Calculated properties

1. Ba4Pd2CuAuP4 (Imm2): r2SCAN average distance between Au and its 3 nearest neighbours 2.530 Å